DFT results

At the r²SCAN level, ScCrO2F2 [I41md] shows a volume of 11.3 Å³ per atom.
At the r²SCAN level, InTaO3 (indium tantalum oxide) [Fd-3m, cubic] shows a volume of 14.8 Å³ per atom.
At the HSEsol level, KAuS2 (potassium gold sulfide) [C2/c, monoclinic] shows a calculated least direct gap of 2.55 eV, a density of 4.52 g/cm³ and an energy above competing phases of 44 meV/atom.
According to r²SCAN, Ta2Te3 (tantalum telluride) [C2/m, monoclinic] has a density of 8.94 g/cm³, an energy above competing phases of -31 meV/atom, a cohesive energy of 4.97 eV/atom and a states at Fermi level of 0.325 per eV per atom.
At the r2SCAN+rVV10 level, NaLi2As (sodium lithium arsenide) [P63mc, hexagonal] shows a volume of 18.8 Å³ per atom.
At the r²SCAN level, CaPdSn intermetallic [Pnma, orthorhombic] shows a volume of 22.6 Å³ per atom.
At the r2SCAN+rVV10 level, Rb2MnTaS4 (rubidium manganese tantalum sulfide) [P4222, tetragonal] (remark: the magnetic order is undecided) shows a largest atomic moment of 3.73 μB, a magnetisation of 0.21 T and a lead of parallel spins over the best other order of 0.0 meV per magnetic atom.
According to r2SCAN, under hydrostatic pressure, CsPbAlTe3 [Cmcm] has a bulk modulus under hydrostatic pressure of 15 GPa.
According to HSE06, HgTi2N2Cl4 [P21/c] has a calculated band gap of 1.58 eV.
At the r2SCAN+rVV10 level, ZrIBr [R-3m] shows a net moment of 0.00 μB per atom.
According to r²SCAN, Mn2Se2S [Fddd] has a density of 4.91 g/cm³, an energy above competing phases of 48 meV/atom, a cohesive energy of 3.70 eV/atom and a states at Fermi level of 0.29 per eV per atom.
At the PBEsol+DMFT at 600 K, paramagnetic level, KLiMnS2 (potassium lithium manganese sulfide) [I-4m2, tetragonal] shows a largest instantaneous local moment along one axis by DMFT of 4.74 μB, a paramagnet's largest lasting local moment along one axis by DMFT of 4.7 μB and a gap of the paramagnet by DMFT of 3.1 eV.
According to PBE, BaIrSi (barium iridium silicide) [P213, cubic] has an energy of formation of -0.65 eV per atom.
According to r2SCAN with independent particles and G0W0's gap, at long wavelengths, ordered CaGe0.5Si0.5N2 [I-4, tetragonal] (gap: G0W0, wavelength: 589, thickness: 500) has a long-wave refractive index by independent particles of 2.12 and a long-wave birefringence by independent particles of 0.053.
At the r²SCAN level, NbVN2 (niobium vanadium nitride) [P-6m2, hexagonal] shows a density of 7.33 g/cm³, an energy above competing phases of 75 meV/atom, a cohesive energy of 6.44 eV/atom and a states at Fermi level of 0.10 per eV per atom.
According to r2SCAN+rVV10, RbFeBr4 (rubidium iron bromide) [I41/a, tetragonal] has a largest atomic moment of 3.79 μB, a magnetisation of 0.00 T and a lead of parallel spins over the best other order of -5 meV per magnetic atom.
According to r²SCAN, ThTi2N4 (thorium titanium nitride) [R-3m, rhombohedral] has a volume of 13.5 Å³ per atom.
At the r2SCAN+rVV10 level, Tl2CdSnSe4 (thallium cadmium tin selenide) [I-42m, tetragonal] shows a net moment of 0.00 μB per atom.
According to r²SCAN, ScFeH3 (scandium iron hydride) [Cmcm, orthorhombic] has a volume of 7.9 Å³ per atom.
At the HSE06 level, ordered LiMg0.4Cd0.6P [I-4m2, tetragonal] shows a calculated least direct gap of 2.08 eV.
According to r²SCAN, Cs3CuCl2F3 [P-1, triclinic] (remark: the magnetic order is undecided) has a net moment of 0.11 μB per atom.
According to r2SCAN+D4, SiH3(NH2) [Cmc21, orthorhombic] has a volume of 9.3 Å³ per atom.
According to r2SCAN+U, Ac4NiMn3O12 (actinium nickel manganese oxide) [R-3c, rhombohedral] has an energy of formation of -2.93 eV per atom.
At the r²SCAN level, LiCuUO4 (lithium copper uranium oxide) [Imma, orthorhombic] shows an energy of formation of -2.43 eV per atom.